hexagonal BaAl2As2 (#194) by r2SCAN+rVV10 -> bulk modulus 59 GPa
orthorhombic KCuS (#62) by HSE06 -> theoretical band gap 2.94 eV
tetragonal LaCuSb2 (#129), ISPIN = 1 by r2SCAN -> density 7.37 g/cm³, cohesive energy 4.06 eV/atom, states at Fermi level 0.367 per eV per atom
rhombohedral MnF3 (#167) by r2SCAN -> spin polarisation of a current along its best direction 0.0 %, largest altermagnetic splitting 0.00 eV, mean altermagnetic splitting 0.000 eV
cubic NaCaP (#216) by r2SCAN, static, by perturbation theory -> powder's static d 1.20 pm/V, largest static d for like polarisations 1.64 pm/V
orthorhombic NaMn2HO2 (#44) by a test of r2SCAN's magnetic order (no splitting calculated) -> mean altermagnetic splitting in HSE06 0.000 eV
triclinic Na2(NO2)(NO3) (#1) by PBEsol -> density 2.06 g/cm³
rhombohedral Sr3(AsO4)2 (#166) by r2SCAN -> volume 13.9 Å³ per atom
tetragonal MgPt2O4 (#80) by r2SCAN -> largest atomic moment 0.14 μB, magnetisation 0.00 T, lead of parallel spins over the best other order -4 meV per magnetic atom
tetragonal Ba3Al2O5Cl2 (#139) by r2SCAN -> theoretical band gap 3.64 eV
orthorhombic NiOsO4 (#65) by r2SCAN -> magnetic moment 0.16 μB per atom
cubic ordered CsBa0.5Ca0.5Cl3 (#225) by HSE06 -> magnetic moment 0.00 μB per atom